Calculated properties

an isolated pair of neutral Sn and Bi atoms, lowest electronic state found, relative to the separate atoms / scalar-relativistic r²SCAN (remark: not checked against measurements; lacks spin-orbit coupling, which matters here) / pair interaction energy at an interatomic distance of 1.2 Å 150.8 eV / pair interaction energy at an interatomic distance of 1.3 Å 97.87 eV / pair interaction energy at an interatomic distance of 1.4 Å 63.94 eV / pair interaction energy at an interatomic distance of 1.5 Å 41.83 eV / pair interaction energy at an interatomic distance of 1.6 Å 27.19 eV / pair interaction energy at an interatomic distance of 1.8 Å 10.68 eV
an isolated pair of neutral N and Si atoms, lowest electronic state found, relative to the separate atoms / scalar-relativistic r²SCAN (remark: not checked against measurements) / pair interaction energy at an interatomic distance of 0.9 Å 37.93 eV / pair interaction energy at an interatomic distance of 1 Å 20.06 eV / pair interaction energy at an interatomic distance of 1.1 Å 8.795 eV / pair interaction energy at an interatomic distance of 1.2 Å 2.042 eV / pair interaction energy at an interatomic distance of 1.3 Å -1.772 eV / pair interaction energy at an interatomic distance of 1.4 Å -3.718 eV
isolated Ge⁰–Tc⁰ atom pair, lowest-energy state found, with respect to the isolated atoms / scalar-relativistic PBE0 (remark: not checked against measurements) / pair interaction energy at an interatomic distance of 0.7 Å 626.2 eV / pair interaction energy at an interatomic distance of 0.8 Å 377.1 eV / pair interaction energy at an interatomic distance of 0.9 Å 236.3 eV / pair interaction energy at an interatomic distance of 1 Å 150.3 eV / pair interaction energy at an interatomic distance of 1.1 Å 95.88 eV / pair interaction energy at an interatomic distance of 1.2 Å 61.25 eV
isolated Fe⁰–Mo⁰ atom pair, lowest-energy state found, with respect to the isolated atoms / scalar-relativistic MP2 (remark: not checked against measurements; less sure, as one determinant describes the pair poorly; far from CCSD(T), as second order isn't enough) / pair interaction energy at an interatomic distance of 1.3 Å 10.46 eV / pair interaction energy at an interatomic distance of 1.4 Å 1.325 eV / pair interaction energy at an interatomic distance of 1.5 Å -2.497 eV / pair interaction energy at an interatomic distance of 1.6 Å -2.880 eV
an isolated pair of neutral Ti and La atoms, lowest electronic state found, relative to the separate atoms / scalar-relativistic PBE0 (remark: not checked against measurements) / pair interaction energy at an interatomic distance of 0.7 Å 619.7 eV / pair interaction energy at an interatomic distance of 0.8 Å 388.3 eV / pair interaction energy at an interatomic distance of 0.9 Å 251.3 eV / pair interaction energy at an interatomic distance of 1 Å 160.2 eV / pair interaction energy at an interatomic distance of 1.1 Å 102.7 eV / pair interaction energy at an interatomic distance of 1.2 Å 67.14 eV
isolated Ge⁰–Cd⁰ atom pair, lowest-energy state found, with respect to the isolated atoms / scalar-relativistic MP2 (remark: not checked against measurements) / pair interaction energy at an interatomic distance of 0.7 Å 718.4 eV / pair interaction energy at an interatomic distance of 0.8 Å 444.0 eV / pair interaction energy at an interatomic distance of 0.9 Å 280.4 eV / pair interaction energy at an interatomic distance of 1 Å 174.6 eV / pair interaction energy at an interatomic distance of 1.1 Å 108.5 eV / pair interaction energy at an interatomic distance of 1.2 Å 68.05 eV
isolated Al⁰–Ta⁰ atom pair, lowest-energy state found, with respect to the isolated atoms / scalar-relativistic MP2 (remark: not checked against measurements; lacks spin-orbit coupling, which matters here) / pair interaction energy at an interatomic distance of 0.9 Å 175.0 eV / pair interaction energy at an interatomic distance of 1 Å 113.8 eV / pair interaction energy at an interatomic distance of 1.1 Å 73.24 eV / pair interaction energy at an interatomic distance of 1.2 Å 47.33 eV / pair interaction energy at an interatomic distance of 1.3 Å 30.94 eV / pair interaction energy at an interatomic distance of 1.4 Å 20.29 eV
pair of neutral Ir atoms in vacuum, lowest-energy state found, with respect to the isolated atoms / scalar-relativistic ωB97M-V (remark: not checked against measurements; lacks spin-orbit coupling, which matters here) / pair interaction energy at an interatomic distance of 1.1 Å 186.1 eV / pair interaction energy at an interatomic distance of 1.2 Å 112.1 eV / pair interaction energy at an interatomic distance of 1.3 Å 66.66 eV / pair interaction energy at an interatomic distance of 1.4 Å 38.85 eV / pair interaction energy at an interatomic distance of 1.5 Å 21.85 eV / pair interaction energy at an interatomic distance of 1.6 Å 11.55 eV